r2SCAN+rVV10 predicts that initially bare monoclinic WO3(001), after replacing 2.8 O per nm² by 2 Cl each (1.08 nm² cell) has a change in vacuum level on surface modification, aligned to the potential in the slab interior of 0.40 eV.